First-principles data

vacant C site near the SiO2/4H-SiC interface, SiO2 on both polar faces, 3.8 Å into the 4H-SiC from interface 1, the Si face, (0001), of 4H-SiC against SiO2, at a site bonded to 4 Si by HISS (remark: one site in one model; shallow levels aren't counted) => stable charge with the Fermi level at the VBM of 4H-SiC 2 e, stable charge with the Fermi level at the CBM of 4H-SiC -2 e